First-principles data

- hexagonal lanthanum(III) oxide (P3̄m1), Ni_{La} defect, charge -2, spin 1/2, about C1 symmetry, nucleus: La with 7 O at 2.37 to 2.72 Å and 1 Ni at 3.02 Å, 3.02 Å from the atom with the most spin: PBEsol on HSE06 geometries (remark: hardly checked against measurements for such a metal; the isotropic part lacks core polarization) isotropic HFCC for lanthanum-139 -4.76 MHz, ¹³⁹La dipolar hyperfine term A_dip (A∥ = A_iso + 2A_dip) -0.53 MHz
- α-Al2O3 (R-3c), Ge on Al's site next to La on Al's site, charge 0, spin 1/2, about C1 symmetry, nucleus: La with 9 O at 2.14 to 2.88 Å, part of the defect, 3.31 Å from the atom with the most spin: PBEsol on HSE06 geometries (remark: this charge is never the stable one; the isotropic part lacks core polarization) isotropic HFCC for lanthanum-139 0.28 MHz, ¹³⁹La dipolar hyperfine term A_dip (A∥ = A_iso + 2A_dip) 0.38 MHz